Simulation summary

## MgSc5Se6 (magnesium scandium selenide) [C2/m], (010) surface, 5.7 Å thick layer
r²SCAN results
electronic density of states near the Fermi level (within about 0.2 eV): 0.553 states/eV per atom

## CaIr2Sn2 [P4/nmm]
r2SCAN+rVV10 results
electronic density of states near the Fermi level (within about 0.2 eV): 0.434 states/eV per atom

## Ti-Nb-Al compound Ti2NbAl3 [P-3m1], (11-20) surface, 9.0 Å thick layer
GGA-PBEsol results
electronic density of states near the Fermi level (within about 0.2 eV): 0.886 states/eV per atom

## BaAl2Se4 (barium aluminum selenide) [Cccm]
PET-MAD-S 1.6 (machine-learned potential) results
formation energy per atom: -1.5 eV/atom

## BaSrF2 (barium strontium fluoride), thin (11-20)-oriented layer, film thickness ~9 Å, plane indexed on the ordered lattice, Mg replacing the outermost Ba atoms
GGA-PBEsol results
workfunction: 2.5 eV

## Pd2Ni [Immm]
GGA-PBEsol results
lowest Γ-point phonon frequency excluding acoustic modes (imaginary reported as negative): 137.8 1/cm

## zircon-type VYbO4(100) surface, 7.0 Å thick layer
LDA results
remark: doubtful
workfunction: 7.4 eV

## Ru3Co3Ge2Si [P-62m]
optPBE-vdW results
net magnetic moment μ: 0.6 Bohr magnetons per atom